Simulation summary

* oxygen vacancy near the a-SiO2/a-InGaZnO4 interface, 5.6 Å into the amorphous SiO2 from interface 2, at a site bonded to 2 Si: DFT-HSE06 (remark: one site in one model) net magnetic moment (spin only) in charge state +2 0.00 μ_B, shortest Si-Si distance across the vacancy in charge state +2 4.16 Å